Computed values

[r2SCAN] β1-NiZn(2 0 1) slab (P4/mmm, #123), treated as non-magnetic: surface energy per unit area = 1.93 J m⁻²
[r2SCAN] LaZn2Al2 (I4/mmm), (103) surface: surface energy per unit area = 1.35 J m⁻²